Computed values

With r2SCAN, we obtain for defect complex of an oxygen vacancy and an added hydrogen atom near the a-ZrO2/a-Al2O3 heterointerface (1.9 Å into the amorphous Al2O3 from interface 1) (remark: one site in one model; a metastable level in HSE06; the passivant doesn't stay bonded at the defect; the same calculation in HSE06 missed its lab check) a +2/+1 trap level above the valence band edge of amorphous ZrO2 of 0.95 eV.